Formula, Space group, System, Functional, Remark, Result
W monomer on a monolayer of Pd strained pseudomorphically to Ru(0001), -, -, transition-state theory on r²SCAN+rVV10, not checked against measurements; functionals disagree on its spin; the added element's arrangement is assumed, site-to-site jump frequency per path along the easiest direction at 25 °C 4.1e+09 s⁻¹; site-to-site jump frequency per path along the easiest direction at 100 °C 1.4e+10 s⁻¹; site-to-site jump frequency per path along the easiest direction at 250 °C 5.7e+10 s⁻¹
substitutional P on one Al site 5.7 Å below the Al-terminated NiAl(100) surface, -, -, BEEF-vdW on rescaled rev-vdW-DF2 geometries, "the same calculation in rev-vdW-DF2 missed its lab check on pure metals; the clean slab may be magnetic; run without spin, though it may be magnetic", "ΔE_sub (P from PH3(g) − 3/2 H2(g), Al to Al(s)) 1.09 eV"
freestanding rutile-type TiO2 (P42/mnm) nanosheet with (110) faces and a thickness of 4 cation layers, -, "pristine surfaces, 2D lattice optimized, areas of the initial as-cut cell", one-shot HSE06 on r²SCAN+rVV10 orbitals and geometries, this method missed its lab check; the k-mesh can miss a band edge, E_vac − E_VBM(bulk) averaged over both surfaces 8.15 eV
rocksalt SnP, -, -, r²SCAN+SOC, not checked against measurements, squared Drude plasma energy 77.5 eV²
"indium- and tantalum-codoped ZrO2, space group Pbcn (No. 60), cation-site fractions 6.25% In and 6.25% Ta", -, "fully relaxed Zr28In2Ta2O64 supercell, one special quasi-random structure", PBEsol, not checked against measurements, smallest of the three pseudocubic lattice parameters 4.972 Å; length of the middle pseudocubic axis 5.192 Å; longest pseudocubic lattice constant 5.680 Å
MgIn3 intermetallic, Pm-3m, -, HSE06, not checked against measurements, combined area of the spin-up and spin-down Fermi surfaces 32.4 Å⁻²; ⟨v_F⟩ 16.2 ×10⁵ m/s; N(E_F) 0.313 states/(eV atom)
alpha-Al2O3, R-3c, "Cr_Al, total spin moment of 4 μB in the -1 charge state and 5 μB in the -2 charge state", r2SCAN, such values missed their lab check, "energy released on relaxing charge state -1 from the equilibrium geometry of charge state -2 to its own 1.83 eV; Huang-Rhys parameter for charge state -1, from the relaxed geometry of charge state -2 42; effective vibrational energy ħΩ of the charge -1 state along the -1/-2 configuration coordinate 38 meV; effective vibrational energy ħΩ of the charge -2 state along the -1/-2 configuration coordinate 29 meV; luminescence band width at 0 K for capture of a hole by the defect with charge -2 0.65 eV"
monoclinic ZrO2, P21/c, "Ru on Zr's site, in its lowest form at each charge", DD-r²SCAN, not checked against measurements, "relaxation volume for q = +1, E_F at the VBM -2.8 Å³; Ω_rel for q = +1 with E_F at the conduction-band minimum -2.5 Å³"
amorphous In2O3, -, "In atom (bonded to 5 O at 2.04 to 2.18 Å), defect-free, quenched sample 2", LAK on r²SCAN geometries, "such values missed their lab check, which had only other elements; a learned potential made the glass", ¹¹⁵In quadrupolar coupling constant C_Q 262 MHz
In-Zn-O in the amorphous phase (In:Zn at. ratio 1:2), -, "O atom (neighbours Zn at 1.96 Å (which has 4 O), Zn at 2.04 Å (5 O), Zn at 2.06 Å (4 O), Zn at 2.09 Å (4 O), In at 2.63 Å (5 O); 3.93 Å from the defect) at an O vacancy holding one H (charge -1; as H on metal; the missing O was bonded to 4 In; nearest metals In at 1.9 Å, In at 2.2 Å, In at 2.3 Å, In at 2.7 Å and Zn at 2.9 Å)", LAK on r²SCAN geometries, "such values missed their lab check; a learned potential made the glass; it may ionize in a larger cell; metals trap two of the electrons, and in HSE06 such forms are almost never as stable as charge +1", nuclear quadrupole coupling constant C_Q of ¹⁷O 3.00 MHz; η_Q 0.86
gaseous Sn(NEtMe)3, -, name: tris(ethylmethylamido)tin, B2GP-PLYP-D3(BJ)//ωB97X-D3(BJ), not checked against measurements, vertical IE 6.28 eV; vertical electron affinity (VEA) 1.42 eV; adiabatic electron affinity E_ea 2.27 eV; VDE of the anion 2.72 eV
"polar orthorhombic (Pca21) ZrO2 with 12.5% Ce on the cation sites, the dopants clustered on neighbouring sites", -, "stress: 0, cell: Zr28Ce4O64, polarization reversal path: lowest found without constraints, formula units switched: 32", PBEsol, not checked against measurements, "transition-state energy for polarization switching, relative to the initial polar state 18.4 meV per formula unit"